Calculated properties

ordered W0.5Mo0.5S2 (P-6m2, No. 187), (0001)-plane biaxial strain: +3% by LDA -> CBM effective mass 0.58 m0
Ni4ZnZr (F-43m, No. 216), ε = +1.6% along [001], all other strain components zero by PW91 -> density of states N(E) averaged over approximately EF ± 0.2 eV 0.623 states/eV per atom